Calculated properties

Calculations on bis(cyclopentadienyl)dimethylhafnium adsorbed on a full inhibitor layer of butylphosphonic acid (bound by BuPO3H2 + OH* → PC4H10O3* + H2O; 3.4 per nm²) on amorphous SiO2 with 4.1 OH per nm² (1.45 nm² cell, gas at 10 Pa) with transition-state theory on optB88-vdW//r²SCAN+rVV10 (remark: not checked against measurements; one patch of a glass that a learned potential made; the slab has a lower form; with estimated vibrations) yield a log10 of the equilibrium fractional coverage by the intact molecule, ignoring reactions (250 °C) of -5.2.